First-principles data

formula  symmetry  case  method  remark  result
intermetallic NiRu7  P-6m2  -1.5% biaxial strain parallel to (10-10)  DFT (LDA)  -  DOS near EF (about ±0.2 eV) 1.096 states/eV per atom
palladium nickel germanide PdNiGe2  P2_1/m  pressurized to 12 GPa  DFT-HSE06  -  DOS near EF (about ±0.2 eV) 0.241 states/eV per atom
NbGe2O6  P-31m  -  WC  -  DOS near EF (about ±0.2 eV) 0.346 states/eV per atom
hafnium zirconium molybdenum selenide HfZrMoSe6  R3  -  DFT (LDA)  -  DOS near EF (about ±0.2 eV) 0.621 states/eV per atom; largest local spin magnetic moment μ_spin 0.000 μ_B; spin polarization near the Fermi level 14.77 %
SrRhO3  P63/mmc  -  DFT-PBEsol  -  DOS near EF (about ±0.2 eV) 0.458 states/eV per atom
intermetallic V2Pb  I4/mmm  -  r2SCAN-L  -  DOS near EF (about ±0.2 eV) 0.693 states/eV per atom; Fermi velocity averaged over the Fermi surface 2.843 10⁵ m/s
LaMgBi2  I4/mmm  -  HISS  doubtful  DOS near EF (about ±0.2 eV) 0.357 states/eV per atom
cobalt iridium silicide Co3Ir2Si5  C2/m  +0.8% strain applied along the [100] axis  DFT-r2SCAN  -  DOS near EF (about ±0.2 eV) 0.463 states/eV per atom; strain energy 0.341 meV per atom; uniaxial stress (tension positive) 1.169 GPa
intermetallic V5Ru3  P4/mmm  +2.25% biaxial strain in (001), no Poisson relaxation  DFT-PBEsol  -  DOS near EF (about ±0.2 eV) 1.146 states/eV per atom; strain energy 22.80 meV per atom; mean in-plane stress σ∥ (positive = tensile) 12.09 GPa
titanium telluride Ti2Te3  R-3  +3% biaxial strain parallel to (10-10)  DFT-HSE06  -  DOS near EF (about ±0.2 eV) 0.479 states/eV per atom; strain energy 14.82 meV per atom; mean in-plane stress σ∥ (positive = tensile) 3.055 GPa
manganese gallium germanide Mn4GaGe3  R3  -  mBEEF  -  DOS near EF (about ±0.2 eV) 0.618 states/eV per atom; spin polarization near the Fermi level -40.00 %; largest local spin magnetic moment μ_spin 2.925 μ_B
lead mercury telluride Pb3HgTe4  P4/mmm  -  rMS-RPBEl  doubtful: the average over energy may be far from the value at the Fermi level itself, and can even change the other way  DOS near EF (about ±0.2 eV) 0.399 states/eV per atom
calcium gold germanide CaAuGe2  Cmcm  -  DFT-PBEsol  -  DOS near EF (about ±0.2 eV) 0.361 states/eV per atom
Fe2CoB2  Immm  at 5 GPa  DFT (LDA)  -  DOS near EF (about ±0.2 eV) 0.818 states/eV per atom; spin polarization near the Fermi level -27.71 %; largest local spin magnetic moment μ_spin 1.455 μ_B
InAs  P63/mmc  -  DFT-PBEsol  -  DOS near EF (about ±0.2 eV) 0.392 states/eV per atom; Fermi velocity averaged over the Fermi surface 7.967 10⁵ m/s
zirconium chromium boride ZrCr2B4  Immm  -  DFT-PBEsol  doubtful: the average over energy may be far from the value at the Fermi level itself, and can even change the other way  DOS near EF (about ±0.2 eV) 0.675 states/eV per atom
intermetallic TaRu  Imma  -  BEEF-vdW  -  DOS near EF (about ±0.2 eV) 0.650 states/eV per atom; Fermi velocity averaged over the Fermi surface 4.089 10⁵ m/s
2H-TaSe2  -  -2% strain applied along the [11-20] axis  HISS+SOC  -  DOS near EF (about ±0.2 eV) 0.446 states/eV per atom
yttrium rhodium phosphide YRh2P2  P4/nmm  +2% strain applied along the [001] axis  DFT-r2SCAN  -  DOS near EF (about ±0.2 eV) 0.447 states/eV per atom; strain energy 2.963 meV per atom; uniaxial stress (tension positive) 3.057 GPa
intermetallic Sc4RhCu2In  R-3m  pressurized to 16 GPa  DFT-r2SCAN  -  DOS near EF (about ±0.2 eV) 0.560 states/eV per atom
Ir4Ni3Ga  I4/mmm  -  MS-PBEl  -  DOS near EF (about ±0.2 eV) 1.067 states/eV per atom
intermetallic TaCoNiAl  F-43m  -  r2SCAN+SOC  -  DOS near EF (about ±0.2 eV) 0.924 states/eV per atom
MnTeS2  R-3m  -2% biaxial strain parallel to (0001)  r2SCAN-L  -  DOS near EF (about ±0.2 eV) 0.677 states/eV per atom; Fermi velocity averaged over the Fermi surface 4.044 10⁵ m/s; spin polarization near the Fermi level -37.98 %; largest local spin magnetic moment μ_spin 2.097 μ_B
palladium gallium fluoride PdGaF6  P-1  -  MS-PBEl  -  DOS near EF (about ±0.2 eV) 0.592 states/eV per atom